First-principles data

[Boltzmann equation in the hybrid HSE06] In3GaP4 (P-43m): off-diagonal share of the lattice thermal conductivity at room temperature in an HSE06 BTE calculation = 0.32 %, lattice thermal conductivity anisotropy ratio κ_max/κ_min at room temperature (BTE, HSE06) = 1.00, smallest principal value of the lattice thermal conductivity tensor at room temperature (HSE06) = 54.6 W/(m K), HSE06 mean relative line width of the phonon modes at room temperature from the Peierls-Boltzmann equation = 0.26 %, average κ_L at room temperature (HSE06, BTE) = 54.57 W/(m K)
[r²SCAN] Sc4SiN3 (P63/mmc): formation energy per atom = -1.78 eV/atom
[r²SCAN] V4Si2C (Pbam), (101) surface: surface energy σ = 2.77 J m-2
[r²SCAN] Ti3C2As (P63/mmc), (0001) facet: work function Φ = 5.02 eV